DFT results

HISS gives N on O's site near the interface of amorphous Al2O3 on amorphous InGa3Zn2O8 (0.2 Å into the amorphous InGa3Zn2O8 from interface 1, at a site bonded to 1 Al + 1 Ga + 1 Zn) (remark: one site in one model; a metastable level in HSE06; not converged with the cell's size; the same calculation in HSE06 missed its lab check) a trap energy ET − EV for the +1/0 transition, with respect to the a-InGa3Zn2O8 valence band of 2.67 eV.